Simulation summary

orthorhombic MgSiN2 in Pna21 by r²SCAN (remark: doubtful: it includes the strain energy of another functional's geometry) -> formation energy per atom -1.42 eV per atom
Ta2PdS6 in C2/m, neutral S vacancy (site 1 of 3), 27-atom cell, from the pure elements by SevenNet-l3i5 (machine-learned potential) (remark: doubtful: it includes the strain energy of another functional's geometry) -> formation energy 1.50 eV
(001)-oriented FeCo2 surface in Cmcm, d_slab = 8.1 Å by vdW-DF-cx -> magnetization M 1.89 μB per atom
(11-20)-oriented CoCuSi4 surface in R-3m, d_slab = 5.8 Å by PBE (remark: doubtful: it includes the strain energy of another functional's geometry) -> specific surface energy 1.18 J/m²
3C-SiC in F-43m by PBE -> polycrystalline longitudinal sound velocity 12.06 km/s, vt (polycrystal) 7.668 km/s, Debye temperature (elastic) 1147 K [lab value: longitudinal speed of sound 11.2 km/s (cubic), Debye temperature 1200 K (3C, quoted as acoustic-phonon Debye temperature, approximate); SiC (phase not stated): transverse speed of sound 7640 m/s (ceramic, density 3.1 g/cm3, acoustic microscopy pulse echo)]
ordered CdTe0.5S0.5 in P-4m2 by PBEsol -> Debye temperature (elastic) 179.8 K
LuSiGeNbO8 in I-4m2 by PBE -> V/N 11.6 Å^3/atom
Al2In2PAs3 in Amm2 by LDA -> vt (polycrystal) 2.780 km/s, Debye temperature (elastic) 319.2 K
ordered Sn0.75Ge0.25S2 in P2/m by rev-vdW-DF2 -> theoretical electronic band gap 1.04 eV
ordered CdSe0.25Te0.75 in Pm by HSE06@PBE -> theoretical electronic band gap 1.22 eV
(111)-oriented L12 Pd3Fe surface, d_slab = 4.5 Å by MACE-MPA-0 (machine-learned potential) -> specific surface energy 1.38 J/m²
Ga2Al2SiO8 in Cm by SevenNet-0 (machine-learned potential) -> formation energy per atom -2.49 eV per atom
(110)-oriented MgLiBi surface in F-43m, d_slab = 11.4 Å by r²SCAN -> electron work function 3.10 eV
TaWTe4, two-dimensional (2D) nanosheet by PBEsol -> average DOS within approximately ±0.4 eV of the Fermi level 0.652 states/eV per atom
ordered GeS0.5Se0.5 in Pmc21, two-dimensional (2D) nanosheet, 2L by optB86b-vdW (remark: doubtful) -> CBM depth below vacuum 3.56 eV
1T-TiSe2 by PBE+D3(BJ) -> average DOS within approximately ±0.4 eV of the Fermi level 0.326 states/eV per atom
CoSbS in P213 by MS2 (remark: doubtful: it includes the strain energy of another functional's geometry) -> formation energy per atom -0.50 eV per atom
(110)-oriented Zr2CN surface in P4/mmm, d_slab = 13.8 Å by PBEsol -> electron work function 3.06 eV
(111)-oriented face-centered cubic Sn surface, d_slab = 11.2 Å by r²SCAN -> average DOS within approximately ±0.2 eV of the Fermi level 0.523 states/eV per atom
MgCr2O4 in I41/amd, neutral H interstitial defect (H_{i}), supercell of 28 atoms by rSCAN -> net spin magnetization integrated over the cell 1 Bohr magnetons, largest atomic spin magnetic moment 3.477 Bohr magnetons
(001)-oriented PdSn4 surface in Ccce, d_slab = 12.8 Å by PET-OMAD-S (machine-learned potential) -> specific surface energy 0.76 J/m²
B2 AlRu in Pm-3m by r²SCAN (remark: doubtful: it includes the strain energy of another functional's geometry) -> formation energy per atom -0.72 eV per atom [lab value: formation enthalpy -120 kJ/mol]
cubic perovskite KNiF3 in Pm-3m by PBEsol -> largest atomic spin magnetic moment 1.522 Bohr magnetons [lab value: ordered moment 2.2 μB (cubic, for Ni, 4.2 K)]
BaTiO3 in Pmm2, at a (100) biaxial strain of -3% by PBEsol -> lattice parameter a 3.844 Å, b 4.048 Å, unit-cell parameter c 3.939 Å